Within DFT (r2SCAN), CrRhAl5 (P4/mmm) is found to have an average interband contribution to Im(ε) in the 800–2500 nm range of 25.